Simulation summary

When LuPo₂Rb (#166) is calculated with r2SCAN meta-GGA, the atomic volume is 39 Å³ per atom.
When Mo₃Nb₂W (#65) is calculated with r2SCAN meta-GGA, the atomic volume is 16 Å³ per atom.
When AlAs₂In (#156) is calculated with HSE06 hybrid DFT, the atomic volume is 26 Å³ per atom.
We ran r2SCAN meta-GGA on C₃HfNTa₄ (#8) and found that its atomic volume is 12 Å³ per atom.
We ran MACE-MPA-0 (machine-learned potential) on GeO₆Si₂ (#15) and found that its atomic volume is 15 Å³ per atom.
We ran DFT (PBEsol) on NdAlSiGe (P3m1) and found that its atomic volume is 21 Å³ per atom.
When BrI₃Mg₄Se₂ (#8) is calculated with rVV10, the atomic volume is 28 Å³ per atom.
When Ge₂Ni₄PdPt₃Ti₂ (#107) is calculated with MACE-MPA-0 (machine-learned potential), the atomic volume is 14 Å³ per atom.
We ran DFT (PBEsol) on BiSc₃Se₆ (#11) and found that its atomic volume is 23 Å³ per atom.
When BeHSbSr (#156) is calculated with HSE06 hybrid DFT, the atomic volume is 19 Å³ per atom.
We ran HSE06 hybrid DFT on As₄Ga₂In₃P (#44) and found that its atomic volume is 26 Å³ per atom.
We ran HSE06 hybrid DFT on K₂SSr₂Te₂ (#71) and found that its atomic volume is 37 Å³ per atom.
We ran HSE06 hybrid DFT on AsFSrZn (#129) and found that its atomic volume is 19 Å³ per atom.
We ran SevenNet-l3i5 (machine-learned potential) on HfTi2C2N (I4mm) and found that its atomic volume is 11 Å³ per atom.
We ran MACE-MPA-0 (machine-learned potential) on CsO₈RbSe₂Sr (#160) and found that its atomic volume is 18 Å³ per atom.
We ran PET-OMAD-S (machine-learned potential) on AsBeCs₄P (#160) and found that its atomic volume is 40 Å³ per atom.